Formula; Theory; Remark; Valence-band edge of the film above that of the substrate [eV]; Conduction-band edge of the film above that of the substrate [eV]
cubic CaO(100) grown on cubic TbN(100); r2SCAN+rVV10 with HSE06 band edges; 4f levels left out; -2.72; 1.86
P3221 SiO2(01-11) on P-4m2 AlInP2(100) [zincblende (110)]; r2SCAN+rVV10 with HSE06 band edges; -; -3.16; 2.52
P42/mnm SnO2(110) on Fm-3m NaCl(110); r2SCAN+rVV10 with HSE06 band edges; -; -0.108; -3.94
cubic NaI(100) grown on cubic Na2Te(111); r2SCAN+rVV10 with HSE06 band edges; -; -1.06; 0.686
monoclinic BiVO4(010) grown on monoclinic TaON(100); r2SCAN+rVV10 with HSE06 band edges; -; -0.545; -0.484
Fm-3m NaCl(100) on P-43m Cu3NbS4(100); r2SCAN+rVV10 with HSE06 band edges; -; -2.41; 1.70
I-42d SiO2(100) on Pca21 ZrO2(110), fit 2; r2SCAN+rVV10 with HSE06 band edges; -; -0.102; 2.22
hexagonal BeO(10-10) grown on orthorhombic GeS(100); r2SCAN+rVV10 with HSE06 band edges; -; -3.88; 4.03